Computed values

an isolated neutral Hf–Ta atom pair (for the lowest-energy unrestricted determinant found) was studied in scalar-relativistic r2SCAN, where its expectation value of S² (0.4 Å apart) equals 0.76, its expectation value of S² (0.45 Å apart) equals 8.76, its expectation value of S² (0.5 Å apart) equals 0.75, its expectation value of S² (0.6 Å apart) equals 0.76, its expectation value of S² (0.7 Å apart) equals 0.75 and its expectation value of S² (0.8 Å apart) equals 0.75.
Within r2SCAN on HSE06 geometries, the V(C) defect in cubic diamond (C) (charge +1, spin 1/2, about C2v symmetry, nucleus: C with 4 C at 1.50 to 1.56 Å, 1.5 Å from the atom with the most spin, mean of 4 alike) is found to have a net spin on the atom (in its Voronoi cell) of -0.005 electrons.
An O atom (bonded to 1 In and 2 Ga at 1.80 to 2.05 Å) in amorphous InGaZnO₄ quenched at 270 K/ps (quenched, defect-free, sample ID 4) was studied in r2SCAN with semicore states (remark: such values missed their lab check; a learned potential made the glass), where its quadrupole coupling C_Q of ¹⁷O equals 4.49 MHz.
Within PBE0-D3(BJ), the gas-phase reaction TiH4 + H2S → TiH3(SH) + H2 (remark: not checked against measurements) is found to have a reaction enthalpy at 298 K of -141.0 kJ/mol and a reaction entropy at 298 K and 1 bar of -1 J/(mol K).